With LAK, we obtain for NiSi2 (Fm-3m) ([001] axis strained uniaxially by +1.2%) a density of states within about 0.2 eV of the Fermi energy of 0.271 states/eV per atom, an avg. Fermi velocity v_F of 6.643 10⁵ m/s, a total energy per atom referenced to zero strain of 0.521 meV atom⁻¹ and a longitudinal stress in uniaxial tension (+) or compression (−) of 0.994 GPa. With PBE+D3, we obtain for LiCaGaAs2 (P3m1) (biaxially strained by -3.6% in the (0001) plane, cell otherwise fixed) a total energy per atom referenced to zero strain of 23.58 meV atom⁻¹ and an average in-plane stress (σ_xx + σ_yy)/2 (tensile > 0) of -5.408 GPa. Calculations on Ti4GeCSn2 (Pm) with DFT-PBEsol yield a V/N of 18 A^3/atom. With DFT-PBE, we obtain for Ru3Ni (Cmc21) (-2% uniaxial strain along [001]) a density of states within about 0.2 eV of the Fermi energy of 1.068 states/eV per atom, a total energy per atom referenced to zero strain of 6.672 meV atom⁻¹ and a longitudinal stress in uniaxial tension (+) or compression (−) of -8.420 GPa. With PET-OMat-S (machine-learned potential), we obtain for GeSi2O6 (C2) (-2.25% (100) biaxial strain) a total energy per atom referenced to zero strain of 3.894 meV atom⁻¹ and an average in-plane stress (σ_xx + σ_yy)/2 (tensile > 0) of -2.030 GPa. Calculations on TiWRh4 (F-43m) with SCAN yield a density of states within about 0.2 eV of the Fermi energy of 1.474 states/eV per atom. With DFT-PBEsol, we obtain for Zn6PAs3 (R-3m) a mass density of 5.570 g/cc, a mean nearest-neighbour distance of 2.462 Å, a lattice parameter a of 8.109 Å, a length of lattice vector c of 10.18 Å and a ⟨d_NN⟩ (Zn site, 4-fold coordination) of 2.504 Å. With DFT-PBEsol, we obtain for ZrPbS (P4/nmm) (-3% (001) biaxial strain) a V/N of 20 A^3/atom.